Relaxed structures from a DFT study of SiH3 adsorbed on Rh(111) precovered with 1.3 hfac per nm²

They can include metastable forms and reference structures, such as a clean host or a free molecule. Learned potentials proposed many of the starting structures, and made any amorphous part.

A slab (C10F12H5O4Rh100Si), relaxed in rev-vdW-DF2 with the first 50 atoms held:
132
Lattice="13.4753 0 0 -6.7377 11.67 0 0 0 25" pbc="T T F"
Rh 0 1.556 6
Rh 2.695 1.556 6
Rh 5.39 1.556 6
Rh 8.085 1.556 6
Rh 10.78 1.556 6
Rh -1.347 3.89 6
Rh 1.348 3.89 6
Rh 4.043 3.89 6
Rh 6.738 3.89 6
Rh 9.433 3.89 6
Rh -2.695 6.224 6
Rh 0 6.224 6
Rh 2.695 6.224 6
Rh 5.39 6.224 6
Rh 8.085 6.224 6
Rh -4.043 8.558 6
Rh -1.347 8.558 6
Rh 1.348 8.558 6
Rh 4.043 8.558 6
Rh 6.738 8.558 6
Rh -5.39 10.892 6
Rh -2.695 10.892 6
Rh 0 10.892 6
Rh 2.695 10.892 6
Rh 5.39 10.892 6
Rh 1.348 0.778 8.2
Rh 4.043 0.778 8.2
Rh 6.738 0.778 8.2
Rh 9.433 0.778 8.2
Rh 12.128 0.778 8.2
Rh 0 3.112 8.2
Rh 2.695 3.112 8.2
Rh 5.39 3.112 8.2
Rh 8.085 3.112 8.2
Rh 10.78 3.112 8.2
Rh -1.347 5.446 8.2
Rh 1.348 5.446 8.2
Rh 4.043 5.446 8.2
Rh 6.738 5.446 8.2
Rh 9.433 5.446 8.2
Rh -2.695 7.78 8.2
Rh 0 7.78 8.2
Rh 2.695 7.78 8.2
Rh 5.39 7.78 8.2
Rh 8.085 7.78 8.2
Rh -4.043 10.114 8.2
Rh -1.347 10.114 8.2
Rh 1.348 10.114 8.2
Rh 4.043 10.114 8.2
Rh 6.738 10.114 8.2
Rh 5.391 0.008 10.348
Rh 1.348 2.33 10.344
Rh -0.006 4.669 10.348
Rh 2.699 4.674 10.345
Rh -2.697 9.333 10.343
Rh 4.021 2.32 10.398
Rh 6.745 2.33 10.372
Rh 9.439 2.332 10.404
Rh 12.135 2.31 10.392
Rh 5.401 4.671 10.353
Rh 8.089 4.67 10.371
Rh 10.762 4.654 10.37
Rh -1.351 6.999 10.351
Rh 1.347 7.018 10.356
Rh 4.057 7.018 10.36
Rh 6.765 7.001 10.42
Rh 9.432 6.995 10.362
Rh -0.02 9.323 10.39
Rh 5.398 9.343 10.384
Rh 8.081 9.313 10.393
Rh 2.694 9.351 10.377
Rh -4.046 11.664 10.352
Rh 1.345 11.664 10.363
Rh 4.058 11.659 10.409
Rh 6.734 11.657 10.368
Rh 5.357 1.577 12.523
Rh 10.826 1.574 12.53
Rh -1.332 3.92 12.518
Rh 4.033 3.92 12.52
Rh 6.693 3.904 12.518
Rh 1.359 3.952 12.507
Rh 0.024 6.229 12.513
Rh 2.704 6.236 12.522
Rh 5.372 6.221 12.528
Rh 1.33 8.539 12.526
Rh 4.02 8.535 12.529
Rh -4.023 8.627 12.528
Rh -5.355 10.903 12.545
Rh -2.675 10.942 12.507
Rh 0.008 1.645 12.559
Rh 2.672 1.593 12.597
Rh 8.078 1.627 12.636
Rh 9.451 3.902 12.591
Rh -2.649 6.213 12.551
Rh -1.37 8.567 12.602
Rh 6.754 8.565 12.563
Rh -0.065 10.874 12.562
Rh 2.743 10.867 12.638
Rh 8.11 6.221 12.75
Rh 5.432 10.902 12.823
O 1.274 1.32 14.241
H 8.133 1.864 14.24
O -2.786 8.305 14.243
H 2.965 10.892 14.237
Si 1.244 11.64 14.26
C -2.99 6.942 14.467
C -5.628 11.618 14.471
O 9.191 4.213 14.585
O 6.581 8.845 14.565
C 9.028 6.648 14.665
C 6.407 11.285 14.715
C 8.494 5.321 14.768
C 5.907 9.946 14.836
H 8.448 7.455 15.13
H 12.583 0.395 15.242
F 6.578 3.993 15.327
F -3.365 11.468 15.288
F -0.783 6.943 15.405
F 3.938 8.717 15.466
C -2.042 6.469 15.587
C -4.663 11.194 15.593
F -1.96 5.129 15.691
C 7.278 5.108 15.683
F 6.418 6.147 15.687
H 1.187 11.599 15.749
C 4.812 9.67 15.878
F -4.744 9.884 15.892
F 4.096 10.772 16.216
F 1.786 0.216 16.725
F -2.476 6.945 16.783
F 7.702 4.917 16.953
F 5.397 9.214 17.007

A slab (C10F12H5O4Rh100Si), relaxed in rev-vdW-DF2 with the first 50 atoms held:
132
Lattice="13.4753 0 0 -6.7377 11.67 0 0 0 25" pbc="T T F"
Rh 0 1.556 6
Rh 2.695 1.556 6
Rh 5.39 1.556 6
Rh 8.085 1.556 6
Rh 10.78 1.556 6
Rh -1.347 3.89 6
Rh 1.348 3.89 6
Rh 4.043 3.89 6
Rh 6.738 3.89 6
Rh 9.433 3.89 6
Rh -2.695 6.224 6
Rh 0 6.224 6
Rh 2.695 6.224 6
Rh 5.39 6.224 6
Rh 8.085 6.224 6
Rh -4.043 8.558 6
Rh -1.347 8.558 6
Rh 1.348 8.558 6
Rh 4.043 8.558 6
Rh 6.738 8.558 6
Rh -5.39 10.892 6
Rh -2.695 10.892 6
Rh 0 10.892 6
Rh 2.695 10.892 6
Rh 5.39 10.892 6
Rh 1.348 0.778 8.2
Rh 4.043 0.778 8.2
Rh 6.738 0.778 8.2
Rh 9.433 0.778 8.2
Rh 12.128 0.778 8.2
Rh 0 3.112 8.2
Rh 2.695 3.112 8.2
Rh 5.39 3.112 8.2
Rh 8.085 3.112 8.2
Rh 10.78 3.112 8.2
Rh -1.347 5.446 8.2
Rh 1.348 5.446 8.2
Rh 4.043 5.446 8.2
Rh 6.738 5.446 8.2
Rh 9.433 5.446 8.2
Rh -2.695 7.78 8.2
Rh 0 7.78 8.2
Rh 2.695 7.78 8.2
Rh 5.39 7.78 8.2
Rh 8.085 7.78 8.2
Rh -4.043 10.114 8.2
Rh -1.347 10.114 8.2
Rh 1.348 10.114 8.2
Rh 4.043 10.114 8.2
Rh 6.738 10.114 8.2
Rh 6.737 2.329 10.348
Rh 8.074 4.668 10.341
Rh 4.044 6.998 10.343
Rh 0.009 0.012 10.36
Rh 8.083 0 10.353
Rh 10.771 0.011 10.366
Rh 1.355 2.334 10.382
Rh 4.04 2.308 10.397
Rh 9.413 2.324 10.415
Rh 12.12 2.334 10.376
Rh 0.018 4.644 10.398
Rh -2.685 4.664 10.355
Rh 2.694 4.653 10.365
Rh 5.389 4.66 10.354
Rh -1.339 7.006 10.387
Rh 1.362 6.982 10.388
Rh 6.711 6.989 10.394
Rh 9.432 7 10.351
Rh -5.385 9.341 10.35
Rh -2.693 9.34 10.368
Rh -0.018 9.322 10.368
Rh 2.689 9.342 10.352
Rh 5.391 9.348 10.351
Rh -4.018 11.668 10.42
Rh -1.35 11.663 10.361
Rh -0.012 1.553 12.525
Rh 5.41 1.62 12.538
Rh -1.34 3.912 12.541
Rh 4.08 3.899 12.546
Rh 6.765 3.937 12.505
Rh -2.704 6.221 12.524
Rh 0.011 6.22 12.526
Rh 8.082 6.23 12.52
Rh -4.076 8.544 12.511
Rh 1.352 8.57 12.517
Rh 4.052 8.611 12.507
Rh 6.734 8.578 12.518
Rh -5.407 10.882 12.525
Rh 2.706 10.881 12.516
Rh 5.402 10.897 12.524
Rh 2.708 1.562 12.569
Rh 8.042 1.552 12.602
Rh 9.428 3.943 12.567
Rh 2.701 6.309 12.553
Rh 5.372 6.258 12.594
Rh -1.345 8.542 12.581
Rh 0.038 10.864 12.55
Rh 10.784 1.54 12.675
Rh -2.684 10.873 12.735
Rh 1.37 3.905 12.797
O 3.979 5.988 14.239
O 6.618 1.245 14.261
H 10.922 1.224 14.27
Si 10.02 2.84 14.526
C 3.798 4.619 14.468
C -0.334 11.554 14.473
O 2.486 1.86 14.563
O -1.696 8.815 14.561
C 2.351 4.307 14.687
C -1.793 11.264 14.664
C 1.817 2.979 14.791
C -2.353 9.945 14.753
H 4.369 0.404 15.132
H 1.789 5.099 15.197
F 6.052 4.442 15.298
F -4.29 8.65 15.309
F 1.902 11.366 15.345
F -0.129 1.733 15.425
H 11.052 3.515 15.372
H 8.969 2.332 15.458
C 4.749 4.179 15.595
F -4.427 10.809 15.645
C 0.598 11.056 15.593
C -3.581 9.758 15.661
C 0.675 2.766 15.789
F 0.534 9.727 15.785
F 4.653 2.869 15.884
F -0.097 3.865 15.948
F 4.46 4.868 16.729
F 0.269 11.658 16.764
F -3.17 9.578 16.936
F 1.197 2.456 16.998
